Simulation summary

Crystal, Symmetry, System, Functional, Remark, Result
bixbyite indium oxide, Ia-3, "substitutional Os on the In site, 6-coordinate In site, mean In–O bond length 2.18 Å, spin-only moments 3 μB (charge +2) and 2 μB (charge +1)", HSE06 hybrid DFT, -, transition level ε(2+/1+) measured from the VBM 2.13 eV; transition level ε(2+/1+) measured down from the CBM 0.47 eV
clean RuO2(110) surface, -, "ordered monolayer of the amine C6H7N (R-NH2 → RNH2*, R = phenyl), 2-molecule cell, 5.1 molecules/nm²", BEEF-vdW on rev-vdW-DF2 geometries, "not checked against measurements; r2SCAN+rVV10's magnetism here may be an artefact; without spin, though the layer may be magnetic", "per-molecule reaction energy ΔEr (from the uncoated surface and gaseous reactant, ΔEr < 0 favorable) -0.81 eV"
"near-interfacial V_O defect containing 2 added H atoms, m-HfO2(001) on a-SiO2", -, "2.5 Å inside the m-HfO2 layer, measured from interface 1", r2SCAN meta-GGA, one site in one model; not checked against measurements, passivation reaction energy (negative if exothermic) exchanging atoms with H2 molecules (Fermi level at mid-gap of monoclinic HfO2) -1.18 eV
pristine Cu(111) slab, -, "gain peak (mostly the antisymmetric deformation of CH3 bonded to N) in the infrared difference spectrum (after less before, reacting groups only, field normal to the surface, 20 cm-1 line width) of the step SiMe3(NMe2) → SiMe3* + NMe2*, simulation cell of 0.9 nm²", r²SCAN+rVV10, not checked against measurements; the product may have lower forms, ΔIIR gained per cell (equal-height single line) 2.9 km/mol
"hydroxylated wurtzite ZnO(0001), with 5.6 bridging OH per nm²", -, "surface Zn atom (bonded to 4 O; 1.3 Å below the adsorbate-free surface's top heavy atom; one of 2 alike) beside the adsorbed product of the step O-SnMe3* + H2O → O-SnMe2(OH)* + CH4 (earlier: SnMe4 binds at O-H and loses Me as CH4), coverage 0.92 per nm²", PBEsol ΔSCF on r²SCAN+rVV10 geometries, "its lab check passed, but had no case like this; the slab has an unscreened polarization field; the slab's own field lowers the top's lines by roughly 0.2 eV against the substrate's; its calibration, in a metal, may not carry over; the product may have lower forms", "Zn 2p3/2 binding energy (referenced to the vacuum level of the adsorbate-free surface, calibrated to one measured line) 1024.43 eV"
baddeleyite-type hafnium oxide, -, "O vacancy next to substitutional Ba on the Hf site, 3-coordinate O site, mean O–Hf bond length 2.08 Å, spin-only moments 0 μB (charge +2) and 1 μB (charge +1)", HISS, one charge is never the lowest (negative U); the host also self-traps holes; such values missed their lab check, vertical photoionisation energy for hole release from charge state +2 6.27 eV
surface decomposition of CHNH* to CNH* + H* on the Al termination of Ni2Al3(10-11), -, -, r²SCAN+rVV10//rev-vdW-DF2, not checked against measurements, ΔE_rxn (species adsorbed separately) 0.85 eV
a free-standing (100) film of 6 cation layers cut from β (C2/m) Ga2O3, -, "indexed on a 12.2 × 3.0 × 5.8 Å cell, 2×1 cell, bare, doped with 1 Sn for Ga and 1 N for O per 35 Å² cell, dopants in the middle layers", r²SCAN+rVV10, not checked against measurements, shortest Sn–N distance 2.05 Å; average change in bond vectors far from the dopants 0.01 Å
perovskite SrZrO3/BaZrO3 (001) superlattice, -, "P21/m phase, 1/1 cation-layer periodicity, no external stress", DD-PBE0 on r²SCAN+rVV10 geometries, not checked against measurements; its symmetry isn't settled, computed energy gap 5.4 eV
Mg at the (10-13)[1-210] symmetric tilt grain boundary in hcp Ru, -, 1.5 solute atoms per nm², r2SCAN meta-GGA, this method missed its lab check, "lowest segregation energy E_seg,min with respect to the most stable solute site in bulk Ru (negative if bound) -0.66 eV"
the reaction Rh(EtCp)(cod)* → Rh(cod)* + (EtCp)* on Rh(111) precovered with 5.7 CO per nm², -, "1.57 nm² cell, cod: 1,5-cyclooctadiene", optB88-vdW//rev-vdW-DF2, the same calculation in rev-vdW-DF2 missed its lab check on clean surfaces' barriers; the clean surface's value is doubtful; the saddle is mainly another motion than the bond's breaking, ΔETS relative to the clean surface (gas-phase reference for both) -1.50 eV
low quartz (silica), -, "interstitial Li next to substitutional B on the Si site, spin-1/2 center with charge +1 and roughly C1 symmetry", PBEsol on HSE06 geometries, -, N↑ − N↓ summed over all B atoms 0.00 electrons; N↑ − N↓ summed over all Li atoms 0.00 electrons; N↑ − N↓ summed over all O atoms 1.01 electrons; N↑ − N↓ summed over all Si atoms -0.01 electrons
purple plague, Fm-3m, "substitutional Sn on the Au site, element-rich limits at μi = μi(pure element) or where a vacancy formation energy reaches zero, other compounds neglected", PBEsol on r²SCAN geometries, not checked against measurements, dissolution energy of Sn from bulk Sn (Au-rich) 2.09 eV; dissolution energy of Sn from bulk Sn (Al-rich) 0.74 eV
cubic gallium arsenide, -, "substitutional Sn on the As site, N↑ − N↓ equivalent to 1 μB at q = 0 and 0 μB at q = -1", HSE06 hybrid DFT, -, "configuration coordinate displacement ΔQ for the 0/-1 transition 1.86 amu^½ Å; max. atomic displacement, 0/-1 0.09 Å"
Ga-Zn-O in the amorphous phase (Ga:Zn at. ratio 1:2), -, "Zn atom (with a share of the trapped electrons; neighbours O at 2.02, 2.06 and 2.10 Å; nearest metal Ga at 2.44 Å; 3.83 Å from the defect) at interstitial H (charge -1; as a hydroxyl; nearest metals Ga at 2.3 Å, Ga at 2.5 Å, Ga at 2.5 Å, Zn at 3.0 Å and Zn at 3.5 Å)", HSE06 on r²SCAN geometries, "such values missed their lab check; a learned potential made the glass; metals trap two of the electrons, and in HSE06 such forms are almost never as stable as charge +1", nuclear quadrupole coupling constant C_Q of ⁶⁷Zn 30.3 MHz; quadrupolar asymmetry parameter ηQ 0.42
gas-phase protolysis Rh(EtCp)(chd) + HCl → Rh(chd)Cl + EtCpH, -, "EtCpH: 1-ethylcyclopentadiene, chd: 1,3-cyclohexadiene", ωB97M-V//ωB97X-D3(BJ), this method missed its lab check on activation energies; the saddle lies below the separated products, "ΔH‡ (298 K, singlet path, vs. separated reactants) 85.6 kJ mol⁻¹"